Simulation summary

crystal	symmetry	method	lowest optical phonon at the zone centre (negative if imaginary) [cm⁻¹]
HfSe2	Pnma	DFT-PBEsol	34.41
VCo3Ga4	P4/mmm	DFT-HSE06	95.34